First-principles data

Crystal  Symmetry  Case  experiment  Functional  Remark  Result
MnNi2  P21/m  -3% uniaxial strain along [100]  -  MEAM (force field)  -  volume per atom 11 Å^3/atom
BaCoSn3  I4mm  -  -  r2SCAN  -  formation energy -0.3 eV/atom
Zn3PbHg2S6  P1  on the lattice of Zn3CdHg2S6  -  r2SCAN  -  B0 76 GPa
C6H9N5Pd  P-1  at 4 GPa  -  r2SCAN+rVV10  doubtful  effective mass of electrons 3.98 m₀
Sr3Ta2TiO9  P-3m1  -1.6% uniaxial strain along [11-20]  -  r2SCAN  -  average DOS within approximately ±0.4 eV of the Fermi level 0.228 states/eV per atom; strain energy 2.452 meV atom⁻¹; uniaxial tensile stress (negative in compression) -3.867 GPa
kagome FeGe  -  -  FeGe (B20, P213): saturation moment per atom = 0.5 μB (bulk, field-saturated helimagnet)  r2SCAN+SOC  -  magnetization M 1.1 μ_B/atom
C8H18N2O4  C2/m  at 4 GPa  -  r2SCAN+D3(BJ)  -  softest optical mode frequency at q = 0 (negative if unstable) -86.18 1/cm
In4Bi  C2/m  -  -  BLYP  -  average DOS within approximately ±0.2 eV of the Fermi level 0.472 states/eV per atom
Cu2C3S3  P-1  at 6 GPa  -  SOGGA  -  average DOS within approximately ±0.4 eV of the Fermi level 0.225 states/eV per atom
ordered Cd0.5Zn0.5S0.25Te0.75  R3m  -  -  LDA  -  theoretical band-gap energy 0.0 eV
AuNiS2  P2/c  -  -  PET-OMat-S (machine-learned potential)  -  GH 29.01 GPa; VRH Young's modulus 78.64 GPa; total-energy difference E − E_C2/c 19.45 meV atom⁻¹; Poisson's ratio (Voigt–Reuss–Hill average) 0.355; polycrystalline longitudinal sound velocity 4.111 km/s; polycrystalline transverse sound velocity 1.948 km/s
α-MnMoO4-type CrVO4  C2/m  at 4.5 GPa  -  HSE06  -  magnetization M 0.5 μ_B/atom